Simulation summary

We ran DFT-HSE06 on Sc<sub>3</sub>AgAl<sub>2</sub> (P4/mmm, No. 123) and found that its G<sub>H</sub> is 41.07 GPa, its Young's modulus (Voigt–Reuss–Hill average) is 105.5 GPa, its elastic tensor component C<sub>11</sub> is 121.1 GPa, its elastic tensor component C<sub>12</sub> is 48.79 GPa, its elastic tensor component C<sub>13</sub> is 75.49 GPa and its elastic tensor component C<sub>33</sub> is 92.29 GPa.

We ran vdW-DF-C09 on Li<sub>2</sub>RbPSe<sub>2</sub>S<sub>2</sub> (Fmm2, No. 42) and found that its average volume per atom is 23.4 Å³ per atom.

We ran DFT-PBEsol on Ba<sub>2</sub>PdCuP<sub>2</sub> (Amm2, No. 38) and found that its average volume per atom is 23.0 Å³ per atom.

We ran WC on Mg<sub>2</sub>LaYPd<sub>2</sub>Si<sub>4</sub> (C222, No. 21) and found that its N(E) within ~0.4 eV of E<sub>F</sub> is 0.256 states/eV per atom.

We ran DFT-HSE06 on InGa<sub>2</sub>Ge (Pmmm, No. 47) and found that its computed E<sub>g</sub> is 0.00 eV.

We ran HSE03 on Ag<sub>2</sub>H<sub>6</sub>As<sub>2</sub>IBr (Pm, No. 6) and found that its computed E<sub>g</sub> is 2.85 eV.

We ran PBEsol+SOC on ZnV<sub>2</sub>Ga<sub>4</sub> (I4/mmm, No. 139) (with the lattice vectors of MgV<sub>2</sub>Ga<sub>4</sub>) and found that its N(E) within ~0.2 eV of E<sub>F</sub> is 0.488 states/eV per atom.

We ran DFT-HSE06 on La<sub>3</sub>SbAs<sub>2</sub> (Immm, No. 71) and found that its average volume per atom is 31.3 Å³ per atom.

We ran DFT-PBEsol on Sc2TiZn6 (P6/mmm) and found that its computed E<sub>g</sub> is 0.00 eV.

When MgHg<sub>2</sub>Zn<sub>5</sub>Te<sub>8</sub> (P3m1, No. 156) is calculated with DFT-PBEsol, the computed E<sub>g</sub> is 0.32 eV.

When Ag<sub>2</sub>BaSrSb<sub>2</sub> (P-4m2, No. 115) is calculated with SCAN+rVV10, the computed E<sub>g</sub> is 0.60 eV.

We ran DFT-r2SCAN on baddeleyite-type NbNO (+1.5% (010) biaxial strain, out-of-plane dimension fixed) (remark: without LO-TO splitting) and found that its maximum zone-center phonon frequency (no LO-TO splitting) is 789 cm^-1.